First-principles data

Task: estimate the ωB97M-V//ωB97X-D3(BJ) result for gaseous SiMe2(OH)2 (name: dihydroxydimethylsilane).
Answer: C 2p contribution to the hole orbital after ionisation without geometry relaxation 55 %, O 2p contribution to the hole orbital after ionisation without geometry relaxation 25 %, Si 3p contribution to the hole orbital after ionisation without geometry relaxation 7 %, H 1s contribution to the hole orbital after ionisation without geometry relaxation 6 % and root-mean-square orbital radius r_rms of the electron removed by vertical ionization 1.9 angstrom

Task: estimate the RPBE on r²SCAN geometries result for In migration by the vacancy mechanism in TiAl3 (I4/mmm) (on Al's site, paired with a vacancy of Al) (remark: not checked against measurements; an upper bound; activation energies built on it missed their lab check).
Answer: migration barrier within the (001) plane 0.82 eV, upper bound on the barrier to 3D long-range migration, Em 1.29 eV and maximum saddle-point energy of the dopant-moving jumps, with the lowest dopant–vacancy pair as zero 0.60 eV

Q: What does HSE06 + Boltzmann transport with a constant mean free path give for cubic BaOs4Sb12 (Im-3) (DFT-r2SCAN optimised crystal structure) (remark: not checked against measurements)?
A: The orbital magnetoresistance with the field perpendicular to the current (three-axis average, field × mean free path = 100 T nm) is 5.6 %, the orbital magnetoresistance with the field perpendicular to the current (three-axis average, field × mean free path = 1000 T nm) is 96 %, the longitudinal orbital MR ratio [ρ(B) − ρ(0)]/ρ(0) at Bℓ = 100 T nm, three-axis mean is 2.4 % and the longitudinal orbital MR ratio [ρ(B) − ρ(0)]/ρ(0) at Bℓ = 1000 T nm, three-axis mean is 31 %.

Q: What does r²SCAN-D4//PBE0-D3(BJ) give for the gas-phase reaction Se(NEtMe)2 + H2O → Se(NEtMe)(OH) + HNEtMe (remark: not checked against measurements)?
A: The molar enthalpy of reaction, Δ_rH_m, at 298 K is 17.9 kJ/mol.